Computed values

Bi2 Hf6 Nb1 (space group P$\bar{6}$2m) was studied in r2SCAN, where its mean Bader charge (Hf) equals 0.84 e, its mean Bader charge (Nb) equals -1.74 e and its mean Bader charge (Bi) equals -1.66 e.

C9H6F3N (space group P21/c) was studied in r2SCAN+rVV10, where its mean Bader charge (C) equals 0.31 e, its mean Bader charge (H) equals 0.10 e, its mean Bader charge (N) equals -1.31 e and its mean Bader charge (F) equals -0.68 e.

Ni1 Sn1 Zr1 (space group P6$_{3}$mc) was studied in r2SCAN, where its mean Bader charge (Zr) equals 1.50 e, its mean Bader charge (Ni) equals -0.90 e and its mean Bader charge (Sn) equals -0.61 e.

Within r2SCAN, Cr2 O1 Se1 (space group P2$_{1}$/m) is found to have a mean Bader charge (Cr) of 1.26 e, a mean Bader charge (O) of -1.35 e and a mean Bader charge (Se) of -1.17 e.

Br6 Hg1 K1 Mn1 (space group P$\bar{3}$1c) was studied in r2SCAN+U+rVV10, where its mean Bader charge (K) equals 0.85 e, its mean Bader charge (Hg) equals 0.79 e, its mean Bader charge (Mn) equals 1.42 e and its mean Bader charge (Br) equals -0.51 e.

PrRh2Si2 (space group I4/mmm) was studied in r2SCAN, where its mean Bader charge (Pr) equals 1.60 e, its mean Bader charge (Rh) equals -0.98 e and its mean Bader charge (Si) equals 0.18 e.

Ta1 Te4 Zr1 (space group P$\bar{3}$m1) was studied in r2SCAN+rVV10, where its mean Bader charge (Zr) equals 1.69 e, its mean Bader charge (Ta) equals 1.34 e and its mean Bader charge (Te) equals -0.76 e.

Ba1 Rb2 Se4 U1 (space group P2/m) was studied in r2SCAN+rVV10, where its mean Bader charge (Rb) equals 0.79 e, its mean Bader charge (Ba) equals 1.42 e, its mean Bader charge (U) equals 2.01 e and its mean Bader charge (Se) equals -1.25 e.

Within r2SCAN, Ca3 Ga8 Zn3 (space group Immm) is found to have a mean Bader charge (Ca) of 1.34 e, a mean Bader charge (Zn) of -0.14 e and a mean Bader charge (Ga) of -0.45 e.

Ba1 C2 N4 Zn1 (space group Pbca) was studied in r2SCAN, where its mean Bader charge (Ba) equals 1.63 e, its mean Bader charge (Zn) equals 1.23 e, its mean Bader charge (C) equals 1.74 e and its mean Bader charge (N) equals -1.59 e.

Within r2SCAN+U, Co1 O6 Sr2 Ta1 (space group C2/m) is found to have a mean Bader charge (Sr) of 1.63 e, a mean Bader charge (Co) of 1.59 e, a mean Bader charge (Ta) of 2.94 e and a mean Bader charge (O) of -1.30 e.

Ga1 Hf2 V3 (space group R$\bar{3}$m) was studied in r2SCAN, where its mean Bader charge (Hf) equals 0.98 e, its mean Bader charge (V) equals -0.19 e and its mean Bader charge (Ga) equals -1.38 e.

Sc2NbRh5B2 (space group P4/mbm) was studied in r2SCAN, where its mean Bader charge (Sc) equals 1.67 e, its mean Bader charge (Nb) equals 1.30 e, its mean Bader charge (Rh) equals -0.85 e and its mean Bader charge (B) equals -0.20 e.

Tl3Cr2Cl7 (space group I4/mmm) was studied in r2SCAN+U+rVV10, where its mean Bader charge (Tl) equals 0.78 e, its mean Bader charge (Cr) equals 1.38 e and its mean Bader charge (Cl) equals -0.73 e.

In1 La2 Rh4 Sn3 (space group P$\bar{4}$m2) was studied in r2SCAN, where its mean Bader charge (La) equals 1.61 e, its mean Bader charge (Rh) equals -1.01 e, its mean Bader charge (In) equals 0.28 e and its mean Bader charge (Sn) equals 0.17 e.

Ag2 Al2 Se1 Te3 (space group C2) was studied in r2SCAN+rVV10, where its mean Bader charge (Ag) equals 0.21 e, its mean Bader charge (Al) equals 2.06 e, its mean Bader charge (Te) equals -1.08 e and its mean Bader charge (Se) equals -1.28 e.

Au1 Se1 Te2 Y4 (space group P2/m) was studied in r2SCAN+rVV10, where its mean Bader charge (Y) equals 1.73 e, its mean Bader charge (Au) equals -2.37 e, its mean Bader charge (Te) equals -1.47 e and its mean Bader charge (Se) equals -1.60 e.

In1 Ir4 Sn3 Sr2 (space group P$\bar{4}$m2) was studied in r2SCAN, where its mean Bader charge (Sr) equals 1.44 e, its mean Bader charge (Ir) equals -1.23 e, its mean Bader charge (In) equals 0.56 e and its mean Bader charge (Sn) equals 0.50 e.

Within r2SCAN, Ag2 F4 Mg1 (space group Cmmm) is found to have a mean Bader charge (Ag) of 0.75 e, a mean Bader charge (Mg) of 1.79 e and a mean Bader charge (F) of -0.82 e.

Within r2SCAN, Al12 Cu1 Sc4 (space group Im$\bar{3}$m) is found to have a mean Bader charge (Sc) of 1.33 e, a mean Bader charge (Cu) of -2.72 e and a mean Bader charge (Al) of -0.22 e.

Within r2SCAN, 6H-perovskite Ba$_{3}$ZnIr$_{2}$O$_{9}$ is found to have a mean Bader charge (Ba) of 1.62 e, a mean Bader charge (Zn) of 1.45 e, a mean Bader charge (Ir) of 1.89 e and a mean Bader charge (O) of -1.12 e.

Rh3 Si1 Y4 (space group Pmm2) was studied in r2SCAN, where its mean Bader charge (Y) equals 1.60 e, its mean Bader charge (Rh) equals -1.72 e and its mean Bader charge (Si) equals -1.25 e.

Within r2SCAN, Al1 Mn2 Sc1 (space group P4mm) is found to have a mean Bader charge (Sc) of 1.24 e, a mean Bader charge (Mn) of -0.39 e and a mean Bader charge (Al) of -0.45 e.

O1 Sc4 Y1 (space group Cmcm) was studied in r2SCAN, where its mean Bader charge (Y) equals 0.12 e, its mean Bader charge (Sc) equals 0.37 e and its mean Bader charge (O) equals -1.59 e.